BaSbF [P21/m] by r²SCAN+rVV10 -> real part ε_1 of the complex permittivity for 633 nm light -5.5, imaginary relative permittivity (2nk) at 633 nm 12
K4Bi2O5 [P-1] by DFT-r2SCAN -> bulk modulus K 31 GPa
PdIn2 [I4/mcm] by DFT-r2SCAN -> λ at the reflectance dip 530 nm, reflectance at the dip minimum 56 %
SrCaMgSbAs [Cmc21] by r²SCAN+rVV10 -> formation energy per atom -1.2 eV/atom
ordered AuBr0.25Cl0.75 [Cmm2] by r²SCAN+rVV10 -> electron effective mass m* 1.10 m0
CdIn4P4S [R3m] by DFT-HSE06 -> calculated VBM–CBM gap 1.3 eV
Ho(SeO3)F [P21/c] by DFT-r2SCAN -> B/G 1.52, longitudinal sound velocity 4.62 km s⁻¹, transverse acoustic velocity 2.73 km s⁻¹, v_m 3.03 km s⁻¹, Debye temp. 381 K, minimum lattice thermal conductivity κ_min 1.0 W/m-K
ZrTiPdCu [P4mm] by DFT-r2SCAN -> Fermi-level DOS projected onto Zr 4d orbitals (per eV per Zr atom) 0.56, Fermi-level DOS projected onto Ti 3d orbitals (per eV per Ti atom) 0.81, Fermi-level DOS projected onto Pd 4d orbitals (per eV per Pd atom) 0.11, Fermi-level DOS projected onto Cu 3d orbitals (per eV per Cu atom) 0.045
Sn2SiS4 [Cm] by r²SCAN+rVV10 -> volume 24 Å3/atom
Y2MgNi3Ge4 [P-4m2] by DFT-r2SCAN -> L* 73, CIELAB a* 0.00, CIELAB b* 1, CIE 1976 a,b chroma 1
AlCrSe3 [P21/m] by r²SCAN+rVV10 -> magnitude of the Cr quadrupole coupling constant 9.36 MHz, highest Cr NQR frequency 4.76 MHz
KFeUSe3 [Cmcm] by r²SCAN+rVV10 -> transport spin polarization -100 %
Co(NO3)2·2H2O [P21/c] by r²SCAN+U+rVV10 -> average Bader volume per Co atom 9.1 Å3, average Bader volume per N atom 5.6 Å3, average Bader volume per H atom 1.9 Å3, average Bader volume per O atom 14.0 Å3
Ni5Al [P-62m] by DFT-r2SCAN -> maximum ρλ over the transport axes 8.82 ×10⁻¹⁶ Ω m², transport spin polarization 56 %
Tm3Pd4Ge4 [Immm] by DFT-r2SCAN -> Fermi-level density of states 0.55 per eV per atom
Pd2ZnAl6 [C2/m] by DFT-r2SCAN -> real part ε_1 of the complex permittivity for 633 nm light -23, imaginary relative permittivity (2nk) at 633 nm 25
Nb4AuSnB2 [P-6m2] by DFT-r2SCAN -> N(E_F) including spin-orbit coupling 0.47 per eV per atom
Rb2Mo(IO3)6 [R-3] by DFT-r2SCAN -> magnitude of m_s(Mo) with SOC 1.01 μ_B
CaPb2SnSe4 [P2/m] by r²SCAN+rVV10 -> 6s-projected electron count per Pb site in the occupied bands 2.0, mean energy of the filled lead 6s states measured from the valence band edge -8.09 eV, 6p-projected electron count per Pb site in the occupied bands 1.6, 5s-projected electron count per Sn site in the occupied bands 1.9, mean energy of the filled tin 5s states measured from the valence band edge -6.10 eV, 5p-projected electron count per Sn site in the occupied bands 1.7
NaTaBr6 [R-3] by r²SCAN+rVV10 -> formation energy per atom -1.2 eV/atom
C6H7IN2S [P-1] by r²SCAN + SOC -> magnitude of the valence-band spin splitting 0.00 meV, linear spin-splitting coefficient for holes 0.00 eV Å, CB spin splitting 0.00 meV, conduction-band spin-splitting coefficient α 0.00 eV Å
Ti2MnCo [Fm-3m] by DFT-r2SCAN -> bare Drude plasma energy 3.17 eV, ħω of the lowest plasmon 10.18 eV, absorptance averaged over the solar spectrum in the opaque limit 42 %, daylight transmittance of a 10 nm film 13 %, absorptive part ε_2 of the interband dielectric function averaged from 800 to 2500 nm 38
Ti5VC4 [C2/m] by DFT-r2SCAN -> bulk modulus K 190 GPa
Zn2InSbO6 [R3] by r²SCAN shifted to the HSE06 gap -> refractive index n (λ → ∞) 1.97, high-frequency relative permittivity 3.89, refractive index n (λ = 589 nm) 2.02, long-wavelength birefringence 0.033, optical birefringence at 589 nm 0.033, V_d 29
CeCo4B4 [P42/nmc] by DFT-r2SCAN -> 2p-projected electron count per B site in the occupied bands 2.5, mean energy of the filled boron 2p states measured from the Fermi level -4.38 eV
Rb2TcClF5 [I4mm] by DFT-r2SCAN -> magnetic moment per atom 0.0 Bohr magnetons per atom
lithium rhodate(IV) [Fddd] by DFT-r2SCAN -> formation energy per atom -1.6 eV/atom
BiU2N2 [I4/mmm] by DFT-HSE06 -> calculated VBM–CBM gap 0.0 eV
MoCr2Ni9 [P4/mmm] by DFT-r2SCAN -> formation energy per atom 0.0 eV/atom
LaY2InN [P4/mmm] by DFT-r2SCAN -> volume 24 Å3/atom
KMoP2O7 [P21/c] by r²SCAN+U -> 2p-projected electron count per O site in the occupied bands 5.0, mean energy of the filled oxygen 2p states measured from the valence band edge -4.26 eV
Ba2SnSe3F2 [Pnma] by r²SCAN + SOC -> magnitude of the valence-band spin splitting 0.00 meV, linear spin-splitting coefficient for holes 0.00 eV Å, CB spin splitting 0.00 meV, conduction-band spin-splitting coefficient α 0.00 eV Å